crystal, symmetry, case, observed, functional, remark, calculated band gap [eV]
HfTiNiSi2, "Pmc21, orthorhombic", -, -, HISS, -, 0.0
Y4O2I3Br, "Cm, monoclinic", -, -, HSE06+D3(BJ), -, 0.3
Cs5AuBr4, "I4/mmm, tetragonal", "(110) slab, 14.4 Å film", -, HSE06 hybrid DFT, -, 3.5
CsCdTlCl6, "P312, trigonal", "(11-20) slab, 6.8 Å film", -, HSE06 hybrid DFT, -, 3.6
YbTl3, "Pm-3m, cubic", -, -, r2SCAN meta-GGA, 4f levels left out, 0.0
anatase (titania), -, "(101) slab, 7.0 Å film", "bulk TiO2 (anatase, I41/amd): band gap 3.2 eV (bulk)", r2SCAN+D3(BJ)-ATM, -, 3.2
CsRbHOCl, "Cm, monoclinic", "(010) slab, 12.9 Å film", -, HSEsol, -, 3.5
NiSiSe, Pca21, -, -, HSE06 hybrid DFT, doubtful, 0.4
ZrTi3Nb2Sb2, "I4mm, tetragonal", -, -, WC, -, 0.0
Mg2ZnS2Se, I4mm, -, -, DD-r2SCANH, -, 2.4
RbCrF6, "R-3, rhombohedral", -, -, rMS-RPBEl, -, 0.5
BaAgSi, -, "(11-20) thin film, about 11 Å thick (on the ordered crystal's own axes), with Au for the outermost Ag", -, HSE06 hybrid DFT, -, 0.0
CoNiSi, "Pnma, orthorhombic", "(001) slab, 14.0 Å film", -, DFT (PBEsol), -, 0.0
ordered Al0.125In0.875Se, "Cm, monoclinic", -, -, r2SCAN+D3(BJ), -, 1.0
bismuth oxyselenide (Bi2O2Se), "C2/c, monoclinic", -, -, HISS, -, 2.2
Ta2CoSi2, C2/m, "(100) surface, 16.8 Å film", -, HSE06 hybrid DFT, -, 0.0